DFT results

At the PET-MAD-S 1.6+D3(BJ) (machine-learned potential) level, AgBiI4 (Imma) shows a volume of 38 Å³/atom.